Simulation summary

At the PBE level, HfNiGe2 (space group Pmc21) (+1% biaxial strain in the (001) plane) shows a calculated bandgap of 0.00 eV.
According to optB88-vdW, ZrRuN$_{2}$ (space group R$\bar{3}$m) has a calculated E$_{g}$ (direct) of 0.736 eV.
According to GFN1-xTB (tight binding), Ti (space group P6/mmm) (+1.6% biaxial strain in the (11-20) plane, other dimensions held) has a lowest q = 0 optical phonon frequency ν$_{opt}$ (minus sign if imaginary) of 12.66 1/cm.
At the PBEsol level, In$_{3}$Ga$_{2}$As$_{5}$ (space group R3m) (under biaxial strain of +0.8% in the (11$\bar{2}$0) plane) shows a cell volume per atom of 26.3 A^3/atom.
At the PET-OMat-S (machine-learned potential) level, FePtPdNi (space group Cmmm) shows a ΔH$_{f}$ of -0.07 eV/atom.
According to PBE0@PBE, SnC3O8 (space group C2) has a calculated bandgap of 5.62 eV.
At the PBEsol level, Ge$_{5}$SiN$_{8}$ (space group Pm) (under biaxial strain of -3.6% in the (001) plane) shows a cell volume per atom of 11.5 A^3/atom.
At the LAK level, InBPSb (space group P3m1) shows a cell volume per atom of 22.8 A^3/atom.
At the PBE level, BiGa2AlP4 (space group Pm) shows a density of states N(E) averaged over approximately E$_{F}$ ± 0.2 eV of 0.088 states/eV per atom.
At the PBE level, Ag$_{2}$Bi (space group R$\bar{3}$m) shows a calculated bandgap of 0.00 eV.
At the PBE+U level, MnWP2O8 (space group P21/m) shows a magnetization M of 0.25 Bohr magnetons per atom.
At the MACE-MPA-0 (machine-learned potential) level, MgCd2CuO4 (space group P3m1) shows a VRH shear modulus G of 20.89 GPa, a Young's modulus (Voigt–Reuss–Hill average) of 58.34 GPa, an elastic stiffness c11 of 124.8 GPa, an elastic stiffness c12 of 78.60 GPa, an elastic stiffness c13 of 70.36 GPa and an elastic stiffness c33 of 160.5 GPa.
At the PBE level, Ga$_{3}$Al$_{3}$P$_{2}$As$_{4}$ (space group P3m1) (remark: doubtful) shows an effective mass of electrons of 0.11 m_0.
According to PBE0@PBE, InAlAsP (space group Pmm2) (+2% [100] uniaxial strain) has a calculated bandgap of 2.27 eV.
According to LDA, GeSi$_{4}$C$_{5}$ (space group R3m) has a density of states N(E) averaged over approximately E$_{F}$ ± 0.2 eV of 0.185 states/eV per atom.
According to LDA, WMoSe$_{2}$Te$_{2}$ (space group P3m1) (under biaxial strain of +0.75% in the (0001) plane) has a calculated E$_{g}$ (direct) of 0.428 eV.